Simulation summary

## Ga1 Mn3 Se8 V1 (#160), (0001) biaxial strain, ε = +0.5%
MACE-MPA-0 (machine-learned potential) results
mean atomic volume: 22 Å3/atom

## ScInPbCl6 (P312)
GGA-PBEsol results
mean atomic volume: 31 Å3/atom